formula  method  shortest distance across [Å]  interface dipole [eV]
fcc Pt(111)/hexagonal MoTe₂(0001), lattice match 2  r²SCAN+rVV10  2.57  1.41
P42/mnm RuO2(100) on Pm-3m BaZrO3(100)  r²SCAN+rVV10  2.06  1.58